Calculated properties

MgLaCsTe₃ [Cmcm] was studied in hybrid DFT (HSE06), where its calculated bandgap equals 2.51 eV.